DFT results

RbAuH4 (space group C2/c) by r2SCAN => field gradient Vzz (Au) 96.5 ×10²¹ V/m², field gradient's asymmetry (Au) 0.01
C12H11HgI2N9O (space group P-1) by r²SCAN+rVV10 => field gradient Vzz (Hg) -37.3 ×10²¹ V/m², field gradient's asymmetry (Hg) 0.17, quadrupole coupling size (Hg) 349 MHz, highest NQR line (Hg) 175 MHz
CoPd9Pt2 (space group P4/mmm) by r2SCAN => field gradient Vzz (Co) -2.35 ×10²¹ V/m², field gradient's asymmetry (Co) 0.00, quadrupole coupling size (Co) 23.9 MHz, highest NQR line (Co) 5.11 MHz, field gradient Vzz (Pt) -1.44 ×10²¹ V/m², field gradient's asymmetry (Pt) 0.00
As2AuCuSr2 (space group P-6m2) by r2SCAN => field gradient Vzz (Au) 52.8 ×10²¹ V/m², field gradient's asymmetry (Au) 0.00, quadrupole coupling size (Au) 698 MHz, highest NQR line (Au) 349 MHz
Cl6Cu2HgNa (space group C2/c) by r²SCAN+U+rVV10 => field gradient Vzz (Hg) -31.7 ×10²¹ V/m², field gradient's asymmetry (Hg) 0.15, quadrupole coupling size (Hg) 296 MHz, highest NQR line (Hg) 149 MHz
AuBa2Rh (space group Amm2) by r2SCAN => field gradient Vzz (Au) 27.6 ×10²¹ V/m², field gradient's asymmetry (Au) 0.87, quadrupole coupling size (Au) 365 MHz, highest NQR line (Au) 204 MHz
Hf2Pt9Ge (space group P4/mmm) by r2SCAN => field gradient Vzz (Hf) 0.19 ×10²¹ V/m², quadrupole coupling size (Hf) 15.9 MHz, highest NQR line (Hf) 3.40 MHz
AuSn3Y2 (space group Fmmm) by r2SCAN => field gradient Vzz (Au) 8.45 ×10²¹ V/m², field gradient's asymmetry (Au) 0.92, quadrupole coupling size (Au) 112 MHz, highest NQR line (Au) 63.3 MHz
Au2SrZn (space group Pnma) by r2SCAN => field gradient Vzz (Au) -21.5 ×10²¹ V/m², field gradient's asymmetry (Au) 0.80
SrPt2Ge (space group Pnma) by r2SCAN => field gradient Vzz (Pt) 19.6 ×10²¹ V/m², field gradient's asymmetry (Pt) 0.92
Ag4Mg9Y11 (space group Cmmm) by r2SCAN => field gradient Vzz (Ag) 8.59 ×10²¹ V/m², field gradient's asymmetry (Ag) 0.50
PtCu5 (space group C2/m) by r2SCAN => field gradient Vzz (Pt) -4.61 ×10²¹ V/m², field gradient's asymmetry (Pt) 0.30